## NiPt [C2/m], (100) surface plane, d_slab = 13.1 Å
DFT-PBE results
γ_surf: 1.66 J/m^2